Simulation summary

## NbS (Fm-3m)
DFT (LDA) results
D(E) averaged from about 0.2 eV below to about 0.2 eV above E_F: 0.861 states/eV per atom
avg. Fermi velocity v_F: 7.427 10⁵ m/s
energy relative to the NiAs-type phase: 482.2 meV per atom

## tetragonal PdRu3Hf8 (P4/mmm)
DFT-PBEsol results
D(E) averaged from about 0.4 eV below to about 0.4 eV above E_F: 0.899 states/eV per atom
G_H: 73.58 GPa
VRH Young's modulus: 191.1 GPa
elastic stiffness c11: 279.7 GPa
elastic stiffness c13: 117.2 GPa
elastic stiffness c33: 207.7 GPa

## Cu2B2SSe3 (P1)
DFT-PBEsol results
directional harmonic mean hole mass ⟨1/m_h*⟩⁻¹: 0.370 m₀

## monoclinic SnMg2O4 (C2/m)
DFT-PBEsol results
median photon energy hν for optical transitions: 8.880 eV

## hexagonal FeIr3 (P6_3/mmc)
DFT-HSE06 results
remark: not the ground state; doubtful
atomic volume: 14 A^3/atom

## MoAlGe (I4mm)
DFT-HSE06 results
elastic stiffness c13: 99.52 GPa
elastic stiffness c33: 311.9 GPa
elastic stiffness c44: 163.9 GPa
Poisson's ratio ν_H in the Hill approximation: 0.251

## tetragonal Sr2OTe (P4/nmm)
DFT-HSE06 results
calculated direct gap E_g,dir: 2.840 eV
median photon energy hν for optical transitions: 6.486 eV

## MgSc2Zr (P4/mmm)
r2SCAN+rVV10 results
remark: doubtful: it includes the strain energy of another functional's geometry
ΔH_f: -0.1 eV per atom

## Li2TlICl2 (I-42m)
DFT-HSE06 results
calculated band gap: 3.9 eV

## monoclinic Bi2RuO6 (C2/m), (100) in-plane biaxial strain of -0.8%
DFT-r2SCAN results
atomic volume: 13 A^3/atom

## tetragonal Al4InFe5 (P4/mmm)
DFT-PBEsol results
a-axis lattice constant: 2.848 angstrom
lattice parameter c: 15.47 angstrom
density: 6.643 g/cm³
avg. NN distance r_NN: 2.507 angstrom

## monoclinic C4MnNSe5 (C2/c)
HSE06+D3(BJ) results
effective mass of electrons: 1.50 m₀